Simulation summary

V_O + 1H defect complex in low-density a-InGaZnO4, ρ = 5.24 g cm⁻³, N = 4 sites, environment 2 Ga + 1 Zn, mean by HSE06 hybrid DFT (remark: a learned potential made the glass; not checked against measurements) => minimum single-hop migration barrier of H among metal sites, q = +1 1.33 eV